Calculations on Gd/SiGe(100) with r²SCAN with HSE06 band edges (remark: 4f levels left out) yield an n-SBH of 0.15 eV and a p-SBH of 0.89 eV.

Calculations on GdSi2/3C-SiC(100) with r²SCAN with HSE06 band edges (remark: this method failed its lab check; 4f levels left out) yield an n-SBH of 0.73 eV and a p-SBH of 1.49 eV.

Calculations on the Ba0.5Sr0.5ZrO3/PbZrO3 heterojunction (substrate: Ba0.5Sr0.5ZrO3(001)) with a dielectric-dependent hybrid with spin–orbit coupling (remark: this method failed a lab check: barrier for electrons) yield a conduction-band offset (PbZrO3 minus Ba0.5Sr0.5ZrO3) of -1.132 eV.

With r²SCAN with hybrid band edges, we obtain for a-Ba0.8La0.2O1.1 on a 4H-SiC substrate (remark: a learned potential made the glass) a valence band offset (barrier for holes from 4H-SiC into Ba0.8La0.2O1.1) of 1.29 eV.

Calculations on Pm-3m YAg(110) on top of P212121 BaSiO3(001) with r²SCAN+rVV10 yield a shortest interatomic distance across the interface of 2.17 Å and an interfacial dipole of 2.09 eV.

Experimentally, In on C (diamond) has a Schottky barrier for holes of 0.81 eV ((001) face, hydrogen-terminated surface, I-V). Calculations on In/diamond(110) with r²SCAN with HSE06 band edges (remark: this method failed its lab check) yield an n-SBH of 4.00 eV and a p-SBH of 1.29 eV.

In the lab, AgInS2 (I-42d) shows a band gap of 1.9 eV (chalcopyrite, direct, at unspecified low temperature, electroreflectance). Calculations on AgInS2 in No. 122 with dielectric-dependent hybrid r²SCAN yield a calculated bandgap including spin-orbit coupling of 1.78 eV.

Calculations on I4/mmm SrGa4(101) on top of P-3m1 Ge2Sb2Te5(0001) with r²SCAN+rVV10 yield a shortest interatomic distance across the interface of 2.69 Å and an interfacial dipole of -2.14 eV.

Calculations on Ni3Sn4/InGaAs2(110) with r2SCAN meta-GGA yield a specific interfacial energy of 0.77 J/m2.

Calculations on the Rh(111)/CdF2(110) interface with r²SCAN+rVV10 yield an equilibrium interfacial distance d0 of 2.26 Å.

With r²SCAN+rVV10 with HSE06 band edges, we obtain for P63/mmc BN(0001) on P-3m1 Tm2O2S(0001) (remark: 4f levels left out) a valence-band offset (BN minus Tm2O2S) of -0.85 eV and a conduction-band offset (BN minus Tm2O2S) of 0.54 eV.

With r2SCAN meta-GGA, we obtain for Se in place of Ge or Si at the interface of Si0.75Ge0.25 on Si(001) (1.69×10¹⁴ per cm²) (remark: the alloy is an ordered stand-in) an energy for Ge-site substitution in the second Si0.75Ge0.25 atomic layer with respect to the main interfacial site of 0.00 eV, an energy at the Si site in bulk Si0.75Ge0.25 relative to the main interface site of 0.09 eV and an energy at the Ge site in bulk Si0.75Ge0.25 relative to the main interface site of -0.01 eV.

With r²SCAN+rVV10, we obtain for Imm2 Cu2SnTe3(010) on top of Cmcm Pd3Te2(010) a work of separation per unit area of 0.91 J/m2, a shortest interatomic distance across the interface of 2.62 Å and a contact potential Vc of -0.35 eV.

Calculations on crystalline Ta3NbN4 on amorphous ZrO2 with r2SCAN meta-GGA (remark: a learned potential made the glass; this method failed its lab check) yield an effective workfunction Φ_eff of 4.559 eV.

With r²SCAN+rVV10, we obtain for Pmn21 WTe2(001) on top of Pnma Ca2Si(100) a shortest interatomic distance across the interface of 3.04 Å and an interfacial dipole of 1.89 eV.

Calculations on GaGeTe on GaS with r²SCAN+rVV10 with HSE06 band edges (remark: this method failed a lab check: barrier for holes) yield a valence-band offset (GaS minus GaGeTe) of -1.516 eV.